Computed values

## c-In2O3, H interstitial neighboring N substituting for O, total spin moment of 0 μB in the +2 charge state and 1 μB in the +1 charge state, with a metastable structure in the +2 charge state
r2SCAN meta-GGA results
remark: one charge is never the lowest (negative U); one vibration describes it poorly; from an extrapolated curve; such values missed their lab check
Huang Rhys factor (charge +2, from the geometry of charge +1): 23
Huang Rhys factor (charge +1, from the geometry of charge +2): 79

## the gas-phase insertion TaCl5 + SiHCl → Ta(SiHCl2)Cl4
r2SCAN-D4//ωB97X-D3(BJ) results
remark: the same calculation in ωB97M-V missed its lab check on transition metals' reaction enthalpies; an atom bridges the metal and another atom in the product
reaction enthalpy at 298 K: -175.0 kJ/mol